Calculated properties

N5 Ta3 [Cmcm], Li$_\text{Ta}$ center, Wyckoff position 4c, coordinated by 6 N at an average distance of 2.08 Å by r²SCAN => Q$_{Bader}$(Li), q = +2 0.88 e, Q$_{Bader}$(Li), q = +1 0.89 e, Q$_{Bader}$(Li), q = -4 0.90 e
LiF (100), top Li atom (originally bonded to 5 F) carrying 1 OiPr (the surface has 1 F fewer), 1.18 nm² surface cell by r2SCAN+rVV10 => Bader atomic charge of Li 0.91 e, total Bader charge on the ligands -0.89 e, Δz(Li), outward positive 0.00 Å, length of the shortest bond between Li and a surface atom 1.94 Å, number of bonds still linking the Li atom to the surface 4
In3AlAs4 [P-43m], Li on Al's site, an ordered alloy by r2SCAN+rVV10 => Q$_{Bader}$(Li), q = -2 0.85 e
wurtzite CdS, Li$_\text{i}$ center by r2SCAN+rVV10 => Q$_{Bader}$(Li), q = +1 0.90 e